First-principles data

In3AlSbPAs2 [Cm]; DFT-HSE06; formation energy per atom: -0.34 eV/atom
YbHgSn [P6_3mc], -1% biaxial strain in the (0001) plane; DFT-PBEsol; energy relative to the unstrained structure: 2.138 meV/atom; average of the two in-plane principal stresses (tension taken as positive): -1.411 GPa
YAu3P [I4mm]; PET-OMAD-S (machine-learned potential); G_VRH: 25.96 GPa; VRH Young's modulus: 72.67 GPa; elastic stiffness c11: 154.5 GPa; elastic stiffness c12: 106.9 GPa; elastic stiffness c13: 107.6 GPa; elastic stiffness c33: 134.1 GPa
ZrTiW2N2 [Amm2]; optB86b-vdW; calculated energy gap: 0.00 eV
CaSc2Rh3 [P4/mmm], on the lattice of CaSc2Pt3; HSE12s; near-Fermi-level density of states (DOS, window half-width ≈ 0.2 eV): 0.339 states/eV per atom
Zn3Ga2Se6 [R3], +2% uniaxial strain along [0001]; DFT-r2SCAN (remark: without LO-TO splitting); highest-frequency Γ mode without LO–TO splitting: 248 cm^-1
AgPSnS4 [Imma]; DFT-r2SCAN; volume: 21.2 Å³/atom
TaNbAsSb [Pmm2]; PBEsol+DMFT; largest lasting magnetic moment of any d shell in the paramagnetic regime: 0.000 μ_B; instantaneous d-shell moment (maximum over sites): 1.765 μ_B
CsRbS [R-3m]; DFT-PBEsol; static k value: 6.7
CsPbInCl6 [P312]; DFT-PBEsol; volume: 36.2 Å³/atom
LuYO3 [P2_1/m]; DFT-r2SCAN (remark: without LO-TO splitting); highest-frequency Γ mode without LO–TO splitting: 640 cm^-1
LaSc3O6 [R3]; DFT-PBEsol; lowest zone-centre optic mode frequency (negative when imaginary): 115.8 cm^-1; average electronic part of the relative permittivity: 4.914; long-wavelength index of refraction (isotropic average): 2.217; birefringence Δn (ne − no): -0.081
InPS3Se [P1], -1.5% uniaxial strain along [001]; DFT-r2SCAN; energy relative to the unstrained structure: 0.736 meV/atom; uniaxial stress σ (positive in tension): -0.584 GPa
ScPS2 [Cm]; DFT-PBEsol; formation energy per atom: -1.18 eV/atom
SrHfO3 [Cmcm]; G0W0+BSE; binding energy Eb of the lowest-energy direct exciton: 0.541 eV; index of refraction n at a wavelength of 589 nm accounting for electron-hole attraction: 1.998
Cs2NaGaH6 [Fm-3m], on the lattice of Cs2NaInH6; DFT-r2SCAN; static k value: 15.0